DFT results

Compound; Symmetry; Method; Result
hexagonal MoSe₂(0001)/cubic BeSe(110) heterointerface; -; r2SCAN+rVV10 with HSE06 band edges; "valence offset (film less substrate) 1.10 eV; conduction offset (film less substrate) -0.836 eV"
rhombohedral RbLaS₂(101̄4)/cubic Si(110) stack; -; r2SCAN+rVV10; "work of separation 0.787 J/m²; shortest distance across 2.20 Å; interface dipole -2.13 eV"
tungsten silicide WSi; P2₁3, #198; r²SCAN; net magnetic moment 0.0 μB/atom
Fm-3m Pt(100) on P21/c Co2Al9(001); -; r2SCAN+rVV10; "work of separation 6.29 J/m²; shortest distance across 2.49 Å; contact potential 1.70 eV"